DFT results

r²SCAN predicts that LaZnSi (P6₃/mmc, No. 194) has a (ρλ)_c of 21.99 10⁻¹⁶ Ω m².

HSE12+SOC predicts that SrMgAuSi₂ (F222, No. 22) has a D(E) averaged from about 0.4 eV below to about 0.4 eV above E_F of 0.185 states/eV per atom.

r²SCAN+D3(BJ) gives Ta₂W₂Se₆TeS (Cm, No. 8) (remark: doubtful: the cell and its end members may not have kept one structure) an E_mix (ref. TaWSe₃Te and TaWSe₃S, both Pm) of 0.134 meV per atom.

GGA-PBEsol gives AgInSn (Ima2, No. 46) a lowest zone-centre optic mode frequency (negative when imaginary) of 43.87 1/cm.

GGA-PBEsol predicts that Ca₂AuGa₃ (Cm, No. 8) (uniaxially strained by -0.8% along [001]) (remark: without LO-TO splitting) has a highest-frequency Γ mode without LO–TO splitting of 216 1/cm.

vdW-DF2 predicts that BaPt₃Ag₂ (P6/mmm, No. 191) (remark: without LO-TO splitting) has a highest-frequency Γ mode without LO–TO splitting of 171 1/cm.

r²SCAN predicts that ordered Zn₀.₅Cd₀.₅Cl₂ (P222₁, No. 17) (remark: doubtful: two programs disagree under PBEsol) has an atomic volume of 28.0 Å³ per atom.

HSE predicts that MgLa2 (Cmcm) has a calculated bandgap energy of 0.00 eV.

r²SCAN gives Li₂SrI₄ (C2/m, No. 12) a formation energy per atom of -1.75 eV atom⁻¹.

GGA-PBEsol predicts that MoRuIrO₆ (P3m1, No. 156) has a D(E) averaged from about 0.2 eV below to about 0.2 eV above E_F of 0.291 states/eV per atom, a spin polarization near the Fermi level of -5.70 %, an isotropic shear modulus μ (Hill approximation) of 97.55 GPa, an E_Hill of 264.5 GPa, an elastic tensor component C11 of 436.1 GPa and an elastic tensor component C12 of 268.2 GPa.

GGA-PBEsol gives Sc₂GeSe (P6₃/mmc, No. 194) a D(E) averaged from about 0.2 eV below to about 0.2 eV above E_F of 0.297 states/eV per atom.

mBEEF gives Cd₂Hg₂SSeTe₂ (Amm2, No. 38) an E_mix (ref. Hg₄SSeTe₂ and Cd₄SSeTe₂, both Amm2) of 4.611 meV per atom.